Computed values

| formula | space group | system | method | remark | result |
|---|---|---|---|---|---|
| KYTi<sub>2</sub>O<sub>6</sub> | P4/mmm | on the lattice of KYHf2O6 | WC | doubtful | conduction-band effective mass 0.63 m_e |
| CoCO3 | R-3c | - | LAK | - | computed minimum vertical band gap 1.936 eV |
| HfTaNbZrO<sub>8</sub> | Cmm2 | +3% uniaxial strain along [100] | revPBE | doubtful | DOS near E<sub>F</sub> (about ±0.4 eV) 0.491 states/eV per atom |
| NiSiH<sub>6</sub> | P4/mmm | - | rev-vdW-DF2 | - | DOS near E<sub>F</sub> (about ±0.2 eV) 0.178 states/eV per atom |
| Sn<sub>2</sub>GeSiO<sub>8</sub> | I-4 | +1.6% biaxial strain in the (110) plane, other dimensions held | PBEsol | doubtful | hole eff. mass (directional harmonic avg.) 8.691 m_e |
| wurtzite mercuric telluride | - | +2.4% biaxial strain in the (11-20) plane | r2SCAN | - | lowest Γ-point phonon frequency excluding acoustic modes (imaginary reported as negative) 21.25 cm-1 |
| ZnCd<sub>3</sub>S<sub>2</sub>Se<sub>2</sub> | P3m1 | - | HSE06@PBE | - | computed minimum vertical band gap 1.714 eV |
| CsRbGe2Cl6 | Pm | -0.8% uniaxial strain along [100] | PBEsol | - | lattice constant a 5.783 Å; b lattice parameter 7.040 Å; length of lattice vector c 7.968 Å; density ρ 3.074 g/cm3; mean NN distance 2.541 Å; shortest bond length from Ge to its first coordination sphere 2.328 Å |